crystal & space group & method & remark & static dielectric constant κ \\
\hline
ZrGeO4 & Cmmm & PBE & doubtful & 26.8 \\